| Compound | Space group | Functional | Result |
|---|---|---|---|
| MoNbN | P4/nmm | AM05 | density of states within about 0.2 eV of the Fermi level 0.297 states/eV per atom |
| ordered ZnS₀.₈Te₀.₂ | I4̄m2 | DSH | calculated band gap 2.38 eV |